Relaxed structures from a DFT study of the aqueous equilibrium [Hf(OH)2(H2O)6]²⁺ + C7H6O3 ⇌ [Hf(C7H4O3)(H2O)6]²⁺ + 2 H2O; ligand, in any protonation state: salicylate

They can include metastable forms and fragments. Learned potentials proposed many of the starting structures.

A dissolved species (7 C, 16 H, 1 Hf and 9 O atoms, charge +2, singlet), relaxed in B3LYP-D4 in a continuum of water:
33
pbc="F F F"
Hf -0.911 -0.233 0.885
O 0.645 0.837 0.173
C 1.412 0.815 -0.92
C 2.642 1.501 -0.886
C 3.474 1.52 -2
C 3.098 0.859 -3.181
C 1.882 0.187 -3.225
C 1.023 0.146 -2.109
C -0.27 -0.584 -2.224
O -0.982 -0.749 -1.14
O -0.663 -1.032 -3.309
H 2.921 2.016 0.036
H 4.426 2.055 -1.952
H 3.752 0.872 -4.055
H 1.574 -0.329 -4.135
O -2.341 -0.264 2.744
O 0.582 -1.963 0.745
O -1.091 1.87 1.764
O -2.787 0.695 0.081
O -2.149 -2.157 0.85
O 0.302 -0.45 2.804
H 0.126 0.181 3.523
H 0.628 -2.432 -0.104
H -3.297 -0.197 2.585
H -1.421 1.97 2.673
H -3.31 0.197 -0.569
H -3.093 -2.107 1.073
H 1.269 -0.498 2.714
H -2.09 -2.668 0.024
H -2.226 -0.998 3.372
H 0.563 -2.649 1.435
H -0.277 2.395 1.691
H -3.408 1.194 0.639

A dissolved species (7 C, 16 H, 1 Hf and 9 O atoms, charge +2, singlet), relaxed in B3LYP-D4 in a continuum of water:
33
pbc="F F F"
Hf 0.468 1.814 -0.811
O -2.235 -2.31 -0.729
C -1.511 -2.666 0.35
C -1.79 -3.901 0.956
C -1.067 -4.309 2.072
C -0.049 -3.502 2.612
C 0.233 -2.28 2.019
C -0.486 -1.843 0.887
C -0.173 -0.555 0.275
O -0.811 -0.132 -0.753
O 0.745 0.219 0.723
H -2.58 -4.525 0.534
H -1.297 -5.273 2.533
H 0.511 -3.833 3.488
H 1.018 -1.636 2.419
O 1.342 0.463 -2.367
O 2.735 1.692 -0.567
O -1.058 1.941 -2.48
O 0.926 3.545 -1.657
O -1.45 2.503 0.13
O 0.9 2.932 1.134
H -1.923 -1.426 -1.036
H 0.794 0.129 -3.097
H 2.22 0.673 -2.729
H 3.067 1.047 0.081
H 3.194 2.529 -0.381
H -1.49 1.127 -2.791
H -0.821 2.459 -3.268
H 1.631 4.155 -1.4
H -1.466 2.644 1.091
H -2.294 2.091 -0.121
H 1.35 3.79 1.054
H 1.367 2.439 1.83

A dissolved species (7 C, 14 H, 1 Hf and 8 O atoms, charge +2, singlet), relaxed in B3LYP-D4 in a continuum of water:
30
pbc="F F F"
Hf 1.47 -0.144 -0.483
O 0.02 0.899 0.529
C -1.292 0.96 0.653
C -1.858 1.929 1.508
C -3.235 2.02 1.662
C -4.103 1.15 0.972
C -3.57 0.192 0.127
C -2.169 0.08 -0.048
C -1.615 -0.918 -0.935
O -0.389 -1.081 -1.149
O -2.472 -1.702 -1.558
H -1.185 2.603 2.042
H -3.649 2.78 2.33
H -5.183 1.231 1.102
H -4.227 -0.488 -0.415
O 1.705 -1.7 1.124
O 2.497 1.182 1.025
O 1.646 1.053 -2.008
O 3.75 -0.444 -0.697
O 1.908 -2.007 -1.694
H 4.283 0.349 -0.876
H 1.216 -2.365 -2.275
H 2.199 1.253 -2.772
H 3.359 0.99 1.431
H 2.044 -2.594 0.949
H -1.997 -2.333 -2.132
H 1.927 1.584 1.703
H 2.758 -2.078 -2.158
H 4.212 -0.931 0.007
H 1.952 -1.469 2.035

A dissolved species (7 C, 14 H, 1 Hf and 8 O atoms, charge +2, singlet), relaxed in B3LYP-D4 in a continuum of water:
30
pbc="F F F"
Hf 0.318 0.604 -1.228
O -0.618 0.554 0.544
C -0.69 -0.29 1.58
C -1.246 0.178 2.786
C -1.362 -0.666 3.885
C -0.93 -2 3.808
C -0.383 -2.47 2.62
C -0.246 -1.634 1.494
C 0.356 -2.195 0.256
O 0.609 -1.364 -0.733
O 0.629 -3.393 0.147
H -1.584 1.215 2.832
H -1.794 -0.284 4.814
H -1.021 -2.662 4.672
H -0.041 -3.503 2.542
O 0.871 2.158 -2.818
O 2.268 0.014 -2.173
O 1.682 1.874 -0.07
O -0.746 -0.395 -2.897
O -1.459 1.939 -1.47
H 0.913 1.897 -3.753
H 0.504 3.058 -2.792
H 2.73 -0.769 -1.831
H 2.94 0.659 -2.451
H 2.41 2.398 -0.444
H 1.435 2.256 0.789
H -1.047 0.092 -3.683
H -0.482 -1.286 -3.185
H -1.783 2.247 -2.334
H -2.234 1.77 -0.907

A dissolved species with 12 outer waters (7 C, 40 H, 1 Hf and 21 O atoms, charge +2, singlet), relaxed in B3LYP-D4 in a continuum of water:
69
pbc="F F F"
Hf 0.61 0.661 -0.181
O 2.341 1.667 -0.759
C 2.942 1.911 -1.915
C 3.934 2.917 -1.959
C 4.586 3.228 -3.146
C 4.274 2.546 -4.336
C 3.306 1.551 -4.308
C 2.632 1.212 -3.117
C 1.636 0.121 -3.132
O 1.115 -0.249 -2.003
O 1.3 -0.452 -4.191
H 4.168 3.448 -1.034
H 5.346 4.014 -3.152
H 4.787 2.793 -5.267
H 3.052 1.006 -5.219
O -1.006 0.639 1.425
O 0.588 -1.517 0.252
O 0.778 2.563 1.148
O -0.237 2.33 -1.435
O -1.384 -0.008 -1.134
O 1.979 0.244 1.532
H 2.184 0.987 2.12
H 0.192 -2.146 -0.409
H -1.729 -0.027 1.305
H -0.075 3.038 1.342
H -1.222 2.484 -1.465
H -1.994 -0.53 -0.543
H 2.22 -0.601 2.009
H -1.303 -0.506 -1.987
H -0.711 0.545 2.374
H 0.299 -1.826 1.159
H 1.387 3.204 0.748
H 0.196 3.196 -1.37
O -1.102 -1.491 -3.418
H -0.251 -1.177 -3.823
H -1.748 -1.571 -4.136
O -0.41 0.122 3.95
H -1.044 0.414 4.622
H 0.493 0.209 4.356
O 2.546 -1.859 3.025
H 3.215 -2.52 2.791
H 1.663 -2.303 2.971
O -0.066 -2.351 2.694
H -0.384 -1.59 3.226
H -0.735 -3.079 2.767
O -1.915 -4.335 2.715
H -2.226 -4.241 1.782
H -1.527 -5.221 2.768
O -0.564 -3.263 -1.446
H -0.004 -3.999 -1.739
H -0.776 -2.737 -2.258
O -2.91 2.332 -1.529
H -2.735 1.38 -1.383
H -3.318 2.639 -0.704
O -2.703 -3.737 0.167
H -3.414 -4.209 -0.291
H -1.957 -3.661 -0.481
O 2.112 0.103 4.956
H 2.443 -0.601 4.356
H 2.65 0.883 4.752
O -5.268 0.143 -0.076
H -4.964 0.855 -0.663
H -5.76 0.6 0.624
O -2.95 -1.075 0.727
H -2.974 -2.051 0.575
H -3.835 -0.706 0.494
O -1.712 3.383 1.713
H -2.17 3.836 0.988
H -1.892 2.432 1.575

A dissolved species with 12 outer waters (7 C, 40 H, 1 Hf and 21 O atoms, charge +2, singlet), relaxed in B3LYP-D4 in a continuum of water:
69
pbc="F F F"
Hf 0.123 0.318 0.413
O 1.833 1.171 -0.416
C 2.636 0.755 -1.399
C 4.015 1.034 -1.311
C 4.89 0.623 -2.313
C 4.412 -0.064 -3.439
C 3.049 -0.319 -3.549
C 2.146 0.075 -2.543
C 0.697 -0.198 -2.71
O -0.076 -0.108 -1.683
O 0.242 -0.514 -3.834
H 4.377 1.588 -0.441
H 5.957 0.842 -2.218
H 5.099 -0.39 -4.223
H 2.656 -0.841 -4.423
O -1.088 0.384 2.379
O 1.212 -1.596 0.215
O 0.184 2.422 1.351
O -1.585 1.538 -0.339
O -1.507 -1.306 0.327
O 1.491 -0.004 2.172
H 1.475 0.673 2.888
H 1.153 -2.19 -0.588
H -1.966 0.846 2.302
H 0.55 2.464 2.265
H -2.162 1.173 -1.063
H -2.45 -0.995 0.383
H 2.446 -0.219 1.984
H -1.497 -1.94 -0.44
H -1.248 -0.501 2.775
H 1.306 -2.196 1.008
H 0.659 3.111 0.824
H -2.208 1.844 0.366
O -4.927 3.438 3.092
H -4.838 4.356 2.787
H -4.738 3.48 4.043
O -2.291 -1.268 -3.715
H -1.344 -0.963 -3.841
H -2.631 -1.503 -4.592
O 1.673 3.927 -0.337
H 2.436 4.36 0.076
H 1.958 3 -0.495
O -3.312 1.691 1.733
H -3.894 2.319 2.225
H -3.874 0.981 1.352
O 4.058 -0.599 1.693
H 4.278 -0.331 0.785
H 4.177 -1.562 1.698
O 1.27 2.127 3.859
H 0.692 2.095 4.637
H 2.062 2.612 4.139
O -4.09 -0.488 0.272
H -4.785 -1.163 0.273
H -4.038 -0.14 -0.651
O -3.38 0.597 -2.112
H -3.046 -0.059 -2.779
H -3.874 1.267 -2.608
O -1.659 -3.01 -1.753
H -1.995 -2.477 -2.519
H -2.267 -3.758 -1.649
O 1.044 -3.32 -1.79
H 0.064 -3.299 -1.908
H 1.415 -3.015 -2.633
O -1.232 -2.352 2.876
H -1.448 -2.254 1.922
H -1.956 -2.867 3.265
O 1.303 -3.266 2.296
H 1.945 -3.002 2.973
H 0.421 -3.031 2.669

A dissolved species with 12 outer waters (7 C, 40 H, 1 Hf and 21 O atoms, charge +2, singlet), relaxed in B3LYP-D4 in a continuum of water:
69
pbc="F F F"
Hf -0.008 0.582 0.315
O -2.784 -3.434 0.84
C -2.024 -3.754 1.914
C -2.296 -4.952 2.588
C -1.536 -5.311 3.698
C -0.494 -4.488 4.158
C -0.219 -3.301 3.492
C -0.972 -2.917 2.365
C -0.661 -1.674 1.656
O -1.311 -1.338 0.604
O 0.261 -0.877 2.027
H -3.108 -5.587 2.228
H -1.757 -6.248 4.215
H 0.095 -4.78 5.03
H 0.586 -2.647 3.829
O 0.871 -0.954 -1.049
O 2.215 0.508 0.766
O -1.54 0.45 -1.383
O 0.577 2.141 -0.866
O -1.884 1.42 1.065
O 0.479 1.934 2.066
H -2.473 -2.555 0.502
H 0.216 -1.453 -1.608
H 1.594 -0.641 -1.671
H 2.592 -0.409 0.797
H 2.782 1.04 0.134
H -1.6 -0.453 -1.78
H -1.369 1.057 -2.144
H 1.513 2.411 -0.901
H -2.035 1.874 1.945
H -2.526 1.824 0.424
H 0.172 2.886 2.084
H 1.435 1.933 2.233
O 1.237 0.777 -4.842
H 0.765 0.07 -5.308
H 0.537 1.284 -4.361
O 2.712 -0.106 -2.768
H 3.346 -0.778 -3.062
H 2.209 0.176 -3.581
O -0.547 2.13 -3.272
H -0.019 2.298 -2.444
H -0.949 2.978 -3.515
O -0.52 4.404 2.081
H 0.017 5.171 2.331
H -0.755 4.513 1.117
O 3.415 1.956 -1.086
H 4.364 2.213 -1.019
H 3.342 1.283 -1.8
O -1.12 -2.023 -2.478
H -1.006 -2.045 -3.44
H -1.445 -2.925 -2.215
O -3.498 2.811 -0.579
H -4.317 3.16 -0.192
H -3.762 2.405 -1.419
O -2.428 2.813 3.248
H -1.794 3.534 3.032
H -2.112 2.437 4.085
O -1.089 4.339 -0.538
H -0.468 3.587 -0.691
H -1.974 3.924 -0.603
O 6.047 2.744 -0.828
H 6.594 2.523 -1.599
H 6.489 2.305 -0.084
O 2.912 -2.109 0.669
H 2.207 -2.177 -0.001
H 3.729 -2.325 0.193
O -1.933 -4.477 -1.654
H -2.323 -4.295 -0.775
H -2.654 -4.863 -2.175

A dissolved species with 12 outer waters (7 C, 40 H, 1 Hf and 21 O atoms, charge +2, singlet), relaxed in B3LYP-D4 in a continuum of water:
69
pbc="F F F"
Hf -0.09 0.463 0.422
O -3.297 -3.194 0.328
C -2.543 -3.849 1.243
C -2.965 -5.115 1.669
C -2.216 -5.816 2.611
C -1.037 -5.272 3.146
C -0.613 -4.018 2.726
C -1.351 -3.291 1.771
C -0.889 -1.973 1.325
O -1.55 -1.326 0.432
O 0.158 -1.41 1.772
H -3.885 -5.532 1.252
H -2.556 -6.803 2.936
H -0.458 -5.83 3.885
H 0.301 -3.576 3.126
O 0.638 -0.836 -1.209
O 2.108 0.308 0.628
O -1.68 0.682 -1.312
O 0.317 2.28 -0.343
O -1.906 1.218 1.407
O 0.463 1.278 2.481
H -2.867 -2.315 0.162
H -0.049 -1.214 -1.827
H 1.376 -0.491 -1.787
H 2.719 -0.333 0.178
H 2.666 1.067 0.978
H -1.696 -0.087 -1.948
H -1.469 1.472 -1.835
H 1.132 2.451 -0.865
H -1.942 2.088 1.908
H -2.795 1.072 0.988
H 0.82 2.209 2.562
H 1.096 0.712 2.952
O 4.798 3.496 -0.642
H 5.631 3.096 -0.94
H 4.982 4.447 -0.579
O 2.633 0.112 -2.7
H 2.581 -0.001 -3.661
H 2.64 1.09 -2.529
O -2.73 -3.832 -2.377
H -3.045 -3.751 -1.453
H -3.534 -3.934 -2.909
O -1.371 -1.495 -2.809
H -1.21 -1.399 -3.778
H -1.887 -2.33 -2.678
O -0.921 -1.228 -5.498
H -1.261 -0.397 -5.865
H 0.023 -1.225 -5.724
O 1.498 3.734 2.646
H 0.918 4.249 2.031
H 1.463 4.183 3.504
O 3.593 2.268 1.569
H 2.95 2.904 1.951
H 4.037 2.742 0.833
O -0.277 4.585 0.811
H -0.296 5.331 0.194
H -0.095 3.757 0.275
O 3.828 -1.296 -0.675
H 3.626 -0.86 -1.533
H 4.748 -1.066 -0.478
O -2.086 3.573 2.579
H -1.671 3.61 3.454
H -1.483 4.083 1.985
O 2.529 2.721 -1.983
H 3.358 3.041 -1.551
H 2.341 3.358 -2.689
O -4.165 0.809 0.007
H -4.559 -0.063 0.17
H -3.525 0.668 -0.719
